First-principles data

* BaSrGeS₄ [P2₁/m, monoclinic], -0.8% uniaxial strain along [100]: HSE06 calculated minimum direct band gap 3.753 eV, strain energy per atom 0.249 meV/atom, applied uniaxial stress (σ > 0 for tension) -0.333 GPa